Task: estimate the PBE result for Na3RbF4 (Cmmm) (remark: doubtful).
Answer: hole mass (harmonic mean over directions) 3.211 m_e

Task: estimate the r²SCAN result for NbO10Ta2V (Pm) (+1% biaxial strain in the (100) plane).
Answer: hole mass (harmonic mean over directions) 2.627 m_e, energy relative to the unstrained cell 3.406 meV/atom and mean in-plane stress, positive in tension 4.335 GPa

Q: What does PBEsol give for monoclinic Ag2CO3 (remark: doubtful)?
A: The hole mass (harmonic mean over directions) is 1.060 m_e.

Q: What does PBE give for H2KNaS2 (Pccm) (on the lattice of NaAgH2S2) (remark: doubtful)?
A: The hole mass (harmonic mean over directions) is 5.592 m_e.